DFT-r2SCAN run on amorphous gallium-zinc oxide (1:1 Ga:Zn), O atom (bonded to 1 Ga and 2 Zn; 3.21 Å from the defect) at interstitial H (charge -1; as H on metal; nearest metals Zn at 1.7 Å, Zn at 1.9 Å, Ga at 2.4 Å, Ga at 3.2 Å and Zn at 3.3 Å) (remark: such values missed their lab check; a learned potential made the glass; usually not the lowest form at this charge) finished: oxygen-17 quadrupolar coupling C_Q = 5.01 MHz, EFG asymmetry parameter η = 0.12
DFT-r2SCAN run on Na interstitial in a-Ti₄₂C₁₇N₄₁, seeded in the largest open-volume sites and relaxed, site-averaged (remark: this method missed its lab check; a learned potential made the glass; single hops understate the barrier to diffusion) finished: minimum single-hop barrier = 1.00 eV, solution energy at the easiest hop's saddle against bulk Na = 0.76 eV
DFT-r2SCAN run on wurtzite GaN co-doped with Zn (4.17% of cation sites) and Hf (4.17% of cation sites), fully relaxed, single Ga₄₄Zn₂Hf₂N₄₈ SQS (remark: the same calculation in HSE06 missed its lab check) finished: theoretical band gap Eg (counting any defect levels) = 2.21 eV
collision-limit rate theory on r2SCAN-D4//ωB97X-D3(BJ) run on ligand redistribution NbBr₅(g) + Al(CH₃)₂Cl(g) → NbBr₄Cl(g) + Al(CH₃)₂Br(g) (remark: not checked against measurements; no saddle was found, and the real rate may be far lower) finished: upper bound on log10(k∞/cm³ molecule⁻¹ s⁻¹) at 100 °C = -9.8, upper bound on log10(k∞/cm³ molecule⁻¹ s⁻¹) at 200 °C = -9.7, upper bound on log10(k∞/cm³ molecule⁻¹ s⁻¹) at 300 °C = -9.7, upper bound on log10(k∞/cm³ molecule⁻¹ s⁻¹) at 400 °C = -9.7
a collision-limit estimate on ωB97M(2)//PBE0-D3(BJ) with Lindemann falloff run on gas-phase reaction MoH2Cp2 → MoH2Cp + Cp (remark: not checked against measurements; far from the other functionals; a ground state's spin is unsure; the products need a change of spin) finished: log10(k_max / s⁻¹) at 300 °C in 100 Pa N₂, with k_max an upper bound on the rate constant = -26.4
r2SCAN ΔSCF on r2SCAN+rVV10 geometries run on clean TiN(100) surface, C atom (bonded to 3 H and N; one of 6 alike) of intact adsorbed HfCp(NMe2)3, surface coverage 0.86 nm⁻² (remark: not checked against measurements) finished: initial-state part of the C 1s shift (relative to C bonded to 3 H and N in gaseous HfCp(NMe2)3, after adding the adsorbate-free surface's work function) = 0.39 eV
DFT-r2SCAN run on amorphous In-Ga-Zn-O (In:Ga:Zn = 5:1:3), H atom (of a hydroxyl; nearest O at 0.966 and 2.44 Å; its O has In at 2.19 Å (which has 6 O), In at 2.21 Å (6 O), In at 2.44 Å (6 O)) at interstitial H (charge +1; as a hydroxyl; nearest metals Zn at 2.3 Å, In at 2.6 Å, In at 2.7 Å, In at 2.7 Å and Zn at 3.0 Å) (remark: such values missed their lab check, which had only other elements; a learned potential made the glass) finished: ²H NMR quadrupolar coupling parameter C_Q = 0.301 MHz, EFG asymmetry parameter η = 0.04
transition-state theory on HSE06-D3(BJ)//r2SCAN+rVV10 run on α-cristobalite SiO2(101) with 4.9 single silanols per nm², etch step (*O)2SiF2 + CF4(g) → (*O)SiF3 + *OCF3 (CF4 breaking the Si-O back bond; once the site has reacted with 1 HF), 1.63 nm² cell (remark: r2SCAN+rVV10 missed its lab check on barriers) finished: log₁₀ of the barrier-crossing rate (s⁻¹ per free site) from the gas phase at 25 °C and 1 Torr = -55.6, log₁₀ of the barrier-crossing rate (s⁻¹ per free site) from the gas phase at 250 °C and 1 Torr = -31.2, log₁₀ of the barrier-crossing rate (s⁻¹ per free site) from the gas phase at 600 °C and 1 Torr = -18.0, common logarithm of the rate coefficient in s⁻¹ for crossing the barrier from the adsorbed state at 25 °C = -47.5, common logarithm of the rate coefficient in s⁻¹ for crossing the barrier from the adsorbed state at 250 °C = -22.4
ωB97M-V//ωB97X-D3(BJ) run on gas-phase dissociative ionization e⁻ + Si(NEt2)(OMe)2 → Si(OMe)2⁺ + NEt2 + 2 e⁻ (remark: not checked against measurements) finished: thermochemical threshold Eth(0 K) = 10.33 eV
DFT-PBEsol run on bcc Mo(110) / 3.1 O atoms per nm² / hcp Ru(0001) junction, stack order bottom → top, 14:15 coincidence-lattice match, strained by at most 1.4%, twist angle 11° between consecutive crystals' close-packed rows (remark: the same calculation in r2SCAN missed its lab check; an idealized interface) finished: separation energy per unit area at the weakest plane = 4.17 J m⁻²
DFT-r2SCAN run on AlN (P63mc), (10-10) surface, wurtzite structure, 18.8 Å slab, relaxed in the 1×1 cell, cut between atomic planes 1.79 Å apart, with Al and N outermost on both sides, for the Al atom 0.72 Å below the outermost atom finished: outward relaxation relative to the bulk-terminated position = 0.13 Å, lateral displacement relative to the bulk-terminated position = 0.70 Å, q_Bader = 2.42 e, closest Al-N contact = 1.81 Å
DFT-r2SCAN run on an interstitial O2 molecule in amorphous Ga-Zn oxide (Ga:Zn = 1:5), at a site beside a void where it rests at charge 0 as a triplet O2 molecule, with O bonded to no metal, and O bonded to Zn at 2.47 Å (remark: a learned potential made the glass; not checked against measurements, and a related check on crystals missed; one site in one model; includes a lasting rearrangement of the glass) finished: effective U parameter (correlation energy) = -0.27 eV